Q: What does PET-OMATPES (a learned potential that was trained on r2SCAN), at its own relaxed structure and not DFT's give for rock-salt NbC [Fm-3m]?
A: The heat of formation is -0.5 eV per atom.
Measurements on NbC (Fm-3m) find a formation enthalpy of -33.7 kcal/mol (cubic face-centered).

Task: estimate the r2SCAN+D3 result for NbF5 [C2/m, #12].
Answer: heat of formation -3.3 eV per atom
In experiments on it, the formation enthalpy is -1814.7 kJ/mol (298 K).